Calculated properties

formula & space group & system & method & remark & result \\
\hline
Ni$_5$Pd$_2$Co$_2$ & C2/m & (100)-oriented surface, 10.2 Å film & r2SCAN & - & average DOS within approximately ±0.2 eV of the Fermi level 0.975 states/eV per atom; spin polarization ratio near the Fermi energy -69.25 %; maximum site-projected spin moment 2.202 μB \\
Pt$_3$Ir & Pm$\bar{3}$m & (111)-oriented surface, 13.5 Å film & PBEsol & doubtful & average DOS within approximately ±0.2 eV of the Fermi level 1.692 states/eV per atom \\